First-principles data

- amorphous Al2O3 with 7.2 F per nm², F atom (bonded to Xe, and to Al of the surface) of intact adsorbed XeF2, coverage 0.90 per nm²: r²SCAN+rVV10 (remark: one small patch, and a learned potential made the glass; the surface is metastable, as it has a lower form; at best metastable, as a reacted form is lower) d(F–Xe) 2.17 angstrom, d(F–Al_surf) 1.85 angstrom, perpendicular height above the outermost heavy atom of the adsorbate-free substrate 0.0 angstrom